Calculated properties

ωB97M-V/SMD//B3LYP-D4 with 12 explicit outer waters predicts that the half-reaction [RuF₂(H₂O)₄]⁺(aq) + e⁻ → [RuF₂(H₂O)₄](aq) (remark: the method's mean absolute error on like measurements is 0.19 V) has a standard reduction potential vs SHE of -0.12 V.
PBEsol (partly with r2SCAN force constants) + T-matrix and Boltzmann transport gives Mn_Mg in Mg1 O1 (neutral, 5 unpaired electrons, 1e20 defects/cm³) (remark: the same calculation in r2SCAN missed its lab check; leaves out scattering by the defect's spin or reorientation) a reduction of the lattice thermal conductivity at 300 K of 15 % and an added thermal resistivity at 300 K of 3.2 m K/kW.
r2SCAN + Boltzmann transport with a constant mean free path gives tetragonal HfH₂ (r2SCAN structure) (remark: this method missed its lab check; the bands' parts of the mean Hall coefficient nearly cancel, so unequal scattering could change even its sign) an ordinary weak-field Hall coefficient at 295 K (negative if electron-like) (field along a) of -1.64 ×10⁻¹⁰ m³/C, an ordinary weak-field Hall coefficient at 295 K (negative if electron-like) (field along c) of -8.45 ×10⁻¹⁰ m³/C and an ordinary weak-field Hall coefficient at 295 K (negative if electron-like) (averaged over directions) of -3.91 ×10⁻¹⁰ m³/C.
HSE06 predicts that interstitial C in beta-Si3N4 (P63/m) (net spin 1 μB at charge -1 and 0 μB at charge -2, in a metastable form at charge -1) (remark: such energies were too low in their lab check) has a vertical emission energy if radiative (electron capture at charge -1) of 1.47 eV, a vertical photoionization energy (electron release from charge -2) of 4.17 eV, a vertical emission energy if radiative (hole capture at charge -2) of 1.60 eV and a vertical photoionization energy (hole release from charge -1) of 4.30 eV.
ωB97M-V//ωB97X-D3(BJ) predicts that the unimolecular decomposition of the free GeI cation to I + Ge⁺ (remark: not checked against measurements) has a dissociation energy at 0 K of 3.23 eV.
scalar-relativistic CCSD(T) predicts that a pair of neutral B and Sc atoms in vacuum (lowest electronic state found, relative to the separate atoms) (remark: not checked against measurements) has an interaction energy (0.35 Å apart) of 715.2 eV, an interaction energy (0.4 Å apart) of 513.5 eV, an interaction energy (0.45 Å apart) of 381.8 eV, an interaction energy (0.5 Å apart) of 291.7 eV, an interaction energy (0.6 Å apart) of 176.4 eV and an interaction energy (0.7 Å apart) of 105.0 eV.
PBE0-D3(BJ)/SMD//B3LYP-D4 with no outer waters predicts that the aqueous ligand substitution [WO₂(H₂PO₄)(OH)(H₂O)₂] + H₃PO₄ → [WO(H₂PO₄)₂(OH)₂(H₂O)] + H₂O (ligand, in any protonation state: phosphate) (remark: not checked against measurements, and ωB97M-V/SMD's mean absolute error on binding constants is 8.1 log units) has a log10 of the equilibrium constant at 25 °C of 4.1.
PBEsol gives supported Sn_5 cluster on bare β-phase Mo₂N(001) (lowest heaped or upright form) a shortest Sn-Sn distance within the cluster of 2.83 Å, a shortest distance to a surface N atom of 2.49 Å, a net Bader charge on the cluster of -0.13 e, a net Hirshfeld spin moment on the cluster of 0.0 μB and an adhesion energy against the free cluster frozen in this shape (positive if bound) of 10.79 eV.
r2SCAN+rVV10 predicts that an O atom (bonded to Ru, and to 2 Ru of the surface; one of 2 alike) of intact adsorbed RuO4 on pristine ruthenium (0001) substrate (coverage 0.99 per nm²) (remark: partly dissociated, with a bond stretched by over 18%; at best metastable, as a reacted form is lower) has a bond length O-Ru of 2.05 Å, a shortest bond length O-Ru (to the surface) of 2.03 Å, a longest bond length O-Ru (to the surface) of 2.05 Å and a height above the adsorbate-free surface's top heavy atom of 1.6 Å.
RPBE gives off-center substitutional Cl at the Zr site in Al3 Zr4 (P6/mmm) (the 2d Zr site) (remark: not checked against measurements) a formation energy relative to that of Cl's most stable site (extreme Zr-rich limit, where a native defect costs no energy) of 2.19 eV, a formation energy relative to that of Cl's most stable site (extreme Al-rich limit, where a native defect costs no energy) of 0.56 eV and a formation energy relative to that of Cl's most stable site (chemical potentials midway between their two extremes) of 0.80 eV.
HSE06 ΔSCF on r2SCAN geometries predicts that amorphous In-Ga mixed oxide with a molar In-to-Ga ratio of 1:1 (defect-free) (remark: such values missed their lab check; a learned potential made the glass) has a change in the mean binding-energy difference O 1s less In 3d (relative to crystalline In2O3, highest of 4 quenched samples) of 0.07 eV and a scatter (1σ) of the change in the mean binding-energy difference O 1s less In 3d (over 4 quenched samples) of 0.03 eV.
PBE0-D3(BJ)//ωB97X-D3(BJ) gives the gas-phase dissociative ionization e⁻ + SiEt(OMe)3 → SiEt(OMe)2⁺ + OCH3 + 2 e⁻ (remark: not checked against measurements) a thermochemical threshold energy at 0 K of 10.85 eV.
ωB97X-D3(BJ) predicts that gaseous RuH2(CO)4⁻ (doublet, anion of: tetracarbonyldihydridoruthenium) has a Hirshfeld charge on the Ru atom of 0.12 e, a least positive Hirshfeld charge on one H atom of -0.13 e, a most positive Hirshfeld charge on one H atom of -0.12 e, a least positive Hirshfeld charge on one carbonyl ligand of -0.40 e, a most positive Hirshfeld charge on one carbonyl ligand of -0.15 e and a Hirshfeld spin population on the Ru atom of 0.20.
HSE06 on r2SCAN geometries predicts that an O atom (bonded to 1 In and 2 Ga; 2.78 Å from the defect) at an O vacancy holding two H (charge 0; as two H on metals; the missing O was bonded to 3 In and 1 Zn; nearest metals Zn at 1.9 Å, In at 2.2 Å, In at 2.2 Å, In at 2.3 Å and Zn at 3.0 Å) in a-InGaZnO₄ (remark: such values missed their lab check; a learned potential made the glass) has a quadrupole coupling C_Q of ¹⁷O of 3.45 MHz.
ωB97X-D3(BJ) gives gaseous Ga(iPr)2 (name: diisopropylgallium) a Hirshfeld charge on the Ga atom of 0.29 e, a Hirshfeld charge on each isopropyl ligand of -0.15 e, a Hirshfeld spin population on the Ga atom of 0.69 and a Hirshfeld spin population on each isopropyl ligand of 0.15.
HSE06 on r2SCAN+rVV10 geometries predicts that w-GaN:La with La at 8.33% of cation sites ((0001) film at +2% biaxial strain, one quasi-random Ga44La4N48 cell) (remark: this method missed its lab check) has a calculated band gap (counting any defect levels) of 2.69 eV.
LDA gives polar orthorhombic (Pca21) HfO2 with Al on 3.12% of the cation sites and F on 1.56% of the anion sites (stress-free, one quasi-random Hf31AlO63F cell, uniform polarization reversal with oxygen crossing the cation planes, through Pbcm) (remark: not checked against measurements) a switching barrier of 155.9 meV per formula unit, an energy of the reversed state relative to the start, with the dopants left in place of 0.1 meV per formula unit and a spontaneous polarization (half the charge switched along c) of 68.9 μC/cm².
ωB97X-D3(BJ) gives gaseous TeMe(NHMe) (name: methyl(methylamido)tellurium) a zero-point energy of 2.487 eV.
r2SCAN+rVV10 predicts that a C atom (in CH3; bonded to 3 H, and to Si of the surface) of reacted SiMe3(OMe) (split into C3H9OSi (on Si) and CH3 (on Si)) on bare Si(100), with buckled dimers (p(2×2)) (coverage 0.85 per nm²) (remark: other products may be lower) has a bond length C-H of 1.09 Å, a bond length C-Si (to the surface) of 1.88 Å and a height above the adsorbate-free surface's top heavy atom of 1.5 Å.
B2GP-PLYP-D3(BJ)//ωB97X-D3(BJ) predicts that the gas-phase electron-impact dissociative ionization AlH₂(CF₃) + e⁻ → H⁺ + AlH(CF₃) + 2e⁻ (remark: not checked against measurements) has a thermochemical threshold energy at 0 K of 17.08 eV.
scalar-relativistic CCSD(T) predicts that a pair of neutral F and Kr atoms in vacuum (lowest electronic state found, relative to the separate atoms) (remark: not checked against measurements) has an interaction energy (1 Å apart) of 49.10 eV, an interaction energy (1.1 Å apart) of 30.23 eV, an interaction energy (1.2 Å apart) of 19.14 eV, an interaction energy (1.3 Å apart) of 12.42 eV, an interaction energy (1.4 Å apart) of 8.164 eV and an interaction energy (1.5 Å apart) of 5.347 eV.
ωB97M-V//ωB97X-D3(BJ) gives gaseous MoO2(NEt2)⁺ (cation of: (diethylamido)dioxomolybdenum) a ground-state spin multiplicity of 1.
PBEsol + Boltzmann transport with a constant mean free path gives C1 V2 (Pbcn) (r2SCAN structure, axes a < c < b) (remark: the same calculation in r2SCAN missed its lab check) an apparent carrier density from the size of the mean Hall coefficient at 295 K of 1.30 ×10²² cm⁻³ and a Hall mobility at 295 K per nm of mean free path of 2.61 cm²/(V s).
r2SCAN+rVV10 predicts that the reaction O-H* + O-ZnEt* → (O)2Zn* + C2H6 (later ligand exchange; following O-H* + ZnEt2 → O-ZnEt* + C2H6; the grafted Zn is bonded to one O and one OH of the surface) on hydroxylated (0001) surface of wurtzite-type ZnO, bearing 5.6 bridging OH groups per square nanometre (1.08 nm² cell) (remark: not checked against measurements; may be largely strain; the polar slab has an unscreened field) has a reaction energy (to the separated products) of 0.98 eV, a reaction energy (to the adsorbed products, before desorption) of 0.69 eV and a desorption energy of the gaseous product of 0.30 eV.